Calculated properties

[r²SCAN+rVV10] Mn2PbI6 [No. 12]: largest single-site spin moment (m_max) = 4.646 μB
[mBEEF] Sb2Se2Te [No. 160], iron-for-antimony substitution (next to 3 Se and 3 Te), site fraction 1/14: net μ_spin per cell = 5.001 μB, largest single-site spin moment (m_max) = 3.652 μB
[PET-MAD-S 1.6 (machine-learned potential)] Ga3AuLa3Ge2 [No. 189]: frequency of the lowest Γ-point optical mode (negative values denote imaginary frequencies) = 10.90 cm⁻¹
[MACE-MPA-0 (machine-learned potential)] WTaGe [No. 157], niobium-for-tantalum substitution, site fraction 1/9: substitution energy = -0.1 eV
[HSE06] Sn3AlZn4Sr2 [No. 115] (remark: doubtful): density of states N(E) averaged over approximately E_F ± 0.4 eV = 0.167 states/eV per atom
[PBEsol] AlCuNb [No. 107], (1 1 0) surface, 8.1 Å thick film: density of states N(E) averaged over approximately E_F ± 0.2 eV = 0.570 states/eV per atom
[HSE06] CuLi5O4 [No. 12]: a-axis lattice constant = 4.612 Å, lattice parameter b = 9.163 Å, c = 4.597 Å, mass density = 2.871 g/cm3, mean nearest-neighbour distance = 1.888 Å, mean nearest-neighbour (NN) distance of copper for a coordination number of 4 = 1.846 Å
[SCAN+rVV10] Sn2Hf6Ge, (10-10) surface slab, film thickness ~13 Å, plane indexed on the ordered lattice: density of states N(E) averaged over approximately E_F ± 0.2 eV = 0.763 states/eV per atom